Task: estimate the r2SCAN+SOC result for Pb_Se^0 (site 1 of 7) in Pb5Sn3SSe7 in Pm (32-atom simulation cell, with respect to the elemental phases) (remark: doubtful: it includes the strain energy of another functional's geometry).
Answer: energy of formation 2.25 eV

Task: estimate the rev-vdW-DF2 result for a neutral Ru vacancy (next to 2 Nb, 2 Ta and 4 Ti) in Ti3Ta2NbRu6 in I4/mmm (24-atom cell, from the pure elements) (remark: doubtful: it includes the strain energy of another functional's geometry).
Answer: energy of formation 1.63 eV

Task: estimate the SevenNet-0 (machine-learned potential) result for v_La^0 in MgLaPd2 in R-3m (64-atom simulation cell, with respect to the elemental phases).
Answer: energy of formation 3.11 eV

Q: What does GGA-PBEsol give for v_Sr^0 (site 2 of 2) in Sr3MnN3 in Cmcm (28-atom simulation cell, with respect to the elemental phases)?
A: The energy of formation is 1.93 eV.

Q: What does HSE06 hybrid DFT give for a neutral O vacancy (site 1 of 3) in FeTeO3F in P21/c (48-atom cell, from the pure elements) (remark: not the ground state; doubtful: it includes the strain energy of another functional's geometry)?
A: The energy of formation is 3.22 eV.

Task: estimate the r2SCAN meta-GGA result for O_i^0 in Rb2CdZn2O4 in C2/m (36-atom simulation cell, with respect to the elemental phases).
Answer: energy of formation 0.64 eV

Q: What does MACE-MPA-0 (machine-learned potential) give for Ni_Cu^0 in Ti2Ni3Cu3 in R32 (32-atom simulation cell, with respect to the elemental phases)?
A: The energy of formation is -0.38 eV.

Q: What does r2SCAN meta-GGA give for v_La^0 (next to 8 La and 4 Sn) in ordered La3Sn0.5Ge0.5 in P4/mmm (32-atom simulation cell, with respect to the elemental phases)?
A: The energy of formation is 1.19 eV.

Task: estimate the r2SCAN+D3(BJ)-ATM result for Va_Sn^0 (next to 4 S and 2 Se) in VSn3S6Se2 in Cm (24-atom simulation cell, with respect to the elemental phases) (remark: doubtful: it includes the strain energy of another functional's geometry).
Answer: energy of formation 3.63 eV

Q: What does SevenNet-l3i5 (machine-learned potential) give for v_Pd^0 in MnPd2Ga in I4/mmm (32-atom simulation cell, with respect to the elemental phases)?
A: The energy of formation is 1.24 eV.

Q: What does GGA-PBEsol give for v_La^0 in a sheet of LaHI2 (64-atom simulation cell, with respect to the elemental phases)?
A: The energy of formation is 9.76 eV.

Task: estimate the BEEF-vdW result for Va_V^0 (site 2 of 4) in Hf3NbV8 in Cm (36-atom simulation cell, with respect to the elemental phases) (remark: doubtful: it includes the strain energy of another functional's geometry).
Answer: energy of formation 1.93 eV

Task: estimate the PET-MAD-S 1.6 (machine-learned potential) result for v_Ir^0 (next to 8 Al and 2 Cu) in Ir2PtCuAl8 in P422 (24-atom simulation cell, with respect to the elemental phases).
Answer: energy of formation 3.13 eV

Q: What does vdW-DF give for v_Li^0 in CsLiTlBi in R3m (32-atom simulation cell, with respect to the elemental phases) (remark: doubtful: it includes the strain energy of another functional's geometry)?
A: The energy of formation is 1.05 eV.

Q: What does r2SCAN meta-GGA give for v_Cu^0 in Cu3Al in P63/mmc (24-atom cell, Al-rich growth conditions)?
A: The energy of formation is 0.84 eV.

Task: estimate the r2SCAN+D3(BJ)-ATM+SOC result for v_Sr^0 (4-fold site) in Sr4ZnIn in P4/mmm (24-atom simulation cell, with respect to the elemental phases) (remark: doubtful: it includes the strain energy of another functional's geometry).
Answer: energy of formation 1.65 eV